Calculations on OsCl2F2 (space group Cmmm) with r2SCAN + spin-orbit coupling yield an orbital moments (spins along c, Os) of 0.049 μB, an orbital moments (spins along c, F) of 0.019 μB, an orbital moments (spins along b, Os) of 0.014 μB and an orbital moments (spins along b, F) of 0.020 μB.
With r2SCAN + spin-orbit coupling, we obtain for rhombohedral VBi3Na4Se8 (space group R-3m) an orbital moments (spins along [0.12 0.23 1], V) of -0.013 μB and an orbital moments (spins along a, V) of -0.048 μB.
Calculations on ScFe2Pd8 (space group C2/m) with r2SCAN + spin-orbit coupling yield an orbital moments (spins along b, Fe) of 0.057 μB and an orbital moments (spins along [0.19 0 1], Fe) of 0.059 μB.
With r2SCAN + spin-orbit coupling, we obtain for monoclinic IrNi3Fe2 (space group P2_1/m) an orbital moments (spins along [1 0 0.57], Ir) of 0.108 μB and an orbital moments (spins along b, Ir) of 0.094 μB.
Calculations on monoclinic CrOF (space group P2_1/c) with r2SCAN + spin-orbit coupling yield an orbital moments (spins along [1 0 0.26], Cr) of -0.024 μB.
With r2SCAN + spin-orbit coupling, we obtain for tetragonal Al2ZnCr (space group P4/mmm) an orbital moments (spins along c, Cr) of -0.010 μB and an orbital moments (spins along a, Cr) of -0.009 μB.
With r2SCAN + spin-orbit coupling, we obtain for orthorhombic ZnIrRhV (space group Pmm2) an orbital moments (spins along a, V) of 0.008 μB.
With r2SCAN + spin-orbit coupling, we obtain for tetragonal Ru2MnZr3 (space group P4/mmm) an orbital moments (spins along c, Mn) of 0.004 μB and an orbital moments (spins along a, Mn) of 0.006 μB.
Calculations on monoclinic VMn2Tl2Se4 (space group C2/m) with r2SCAN + spin-orbit coupling yield an orbital moments (spins along [0.09 0 1], Mn) of 0.022 μB and an orbital moments (spins along b, Mn) of 0.023 μB.
Calculations on rhombohedral Zn8VHf3 (space group R3m) with r2SCAN + spin-orbit coupling yield an orbital moments (spins along c, V) of -0.074 μB.
With r2SCAN + spin-orbit coupling, we obtain for WNi5Rh2 (space group C2/m) an orbital moments (spins along [−0.97 0 1], Rh) of 0.034 μB and an orbital moments (spins along [0.86 0 1], Rh) of 0.033 μB.
Calculations on monoclinic Ni2Co (space group C2/m) with r2SCAN + spin-orbit coupling yield an orbital moments (spins along [1 0 −0.20], Co) of 0.085 μB and an orbital moments (spins along [0.48 0 1], Co) of 0.084 μB.
Calculations on tetragonal Pd9FeTi2 (space group P4/mmm) with r2SCAN + spin-orbit coupling yield an orbital moments (spins along a, Fe) of 0.057 μB and an orbital moments (spins along c, Fe) of 0.057 μB.
Calculations on tetragonal Ga2ZnCo2 (space group P4/mbm) with r2SCAN + spin-orbit coupling yield an orbital moments (spins along c, Ga) of -0.001 μB and an orbital moments (spins along a, Ga) of -0.003 μB.
Calculations on orthorhombic FeCsBr4 (space group Pnma) with r2SCAN + spin-orbit coupling yield an orbital moments (spins along b, Fe) of 0.065 μB and an orbital moments (spins along c, Fe) of 0.063 μB.
Calculations on AgCrP2S6 (space group P2/c) with r2SCAN + spin-orbit coupling yield an orbital moments (spins along b, Cr) of -0.014 μB and an orbital moments (spins along [1 0 0.22], Cr) of -0.015 μB.
Calculations on orthorhombic Ga4Fe3Zr2 (space group Fmmm) with r2SCAN + spin-orbit coupling yield an orbital moments (spins along c, Zr) of -0.014 μB, an orbital moments (spins along c, Ga) of 0.001 μB, an orbital moments (spins along b, Zr) of -0.020 μB and an orbital moments (spins along b, Ga) of -0.002 μB.
With r2SCAN + spin-orbit coupling, we obtain for monoclinic Pd2Ni3Fe2 (space group C2/m) an orbital moments (spins along b, Fe) of 0.055 μB, an orbital moments (spins along b, Pd) of 0.029 μB, an orbital moments (spins along [403], Fe) of 0.055 μB and an orbital moments (spins along [403], Pd) of 0.030 μB.
Calculations on monoclinic Pd6Ni2Ti (space group C2/m) with r2SCAN + spin-orbit coupling yield an orbital moments (spins along [0.08 0 1], Ti) of -0.004 μB and an orbital moments (spins along [0.08 0 1], Ni) of 0.070 μB.
Calculations on orthorhombic Fe5B2 (space group Cmmm) with r2SCAN + spin-orbit coupling yield an orbital moments (spins along a, B) of -0.003 μB and an orbital moments (spins along c, B) of -0.002 μB.
With r2SCAN + spin-orbit coupling, we obtain for tetragonal Ga5MnZr (space group P4/mmm) an orbital moments (spins along c, Mn) of 0.016 μB and an orbital moments (spins along a, Mn) of 0.021 μB.
With r2SCAN + spin-orbit coupling, we obtain for CrAlSi (space group Fdd2) an orbital moments (spins along c, Cr) of 0.015 μB and an orbital moments (spins along a, Cr) of 0.015 μB.
With r2SCAN + spin-orbit coupling, we obtain for tetragonal Ni14MnAs (space group P4/mmm) an orbital moments (spins along c, Mn) of 0.015 μB and an orbital moments (spins along a, Mn) of 0.017 μB.
Calculations on monoclinic Mn2ZnBaF8 (space group P2/m) with r2SCAN + spin-orbit coupling yield an orbital moments (spins along [0.98 0 1], Mn) of 0.001 μB and an orbital moments (spins along [1 0 −0.87], Mn) of 0.002 μB.